Calculated properties

Compound; Case; Theory; min. nonbonded d(N···S), N in adsorbate, S in surface [angstrom]; Largest change in N-N bond length on adsorption [angstrom]; Largest N-H bond length change upon adsorption [angstrom]
N2H4 adsorbed on a free monolayer of WS2; coverage 0.72 per nm², intact; r2SCAN+rVV10; 3.28; -0.004; 0.003